Simulation summary

formula	space group	method	ΔH_mix relative to TiO2 (I41/amd) and GeO2 (I41/amd) [meV per atom]
GeO8Ti3	C222, No. 21	optB88-vdW	6.547